[HSE06 with spin-orbit coupling where it matters, at 300 K] Sn3WO6 [#15], carriers: electrons: density-of-states mass of the electrons in HSE06 = 1.17 mₑ